First-principles data

- face-centered cubic molybdenum: DFT-PBE density of states within about 0.2 eV of the Fermi level 1.332 states/eV per atom, mean Fermi velocity 5.202 10⁵ m/s, energy relative to the bcc structure 414.8 meV/atom
- BeS2SeZn2 [P3m1]: DFT-PBE shear modulus (Hill average) 34.63 GPa, Young's modulus (Hill average) 89.19 GPa, elastic constant C11 116.5 GPa, elastic constant C12 46.23 GPa, elastic constant C13 39.31 GPa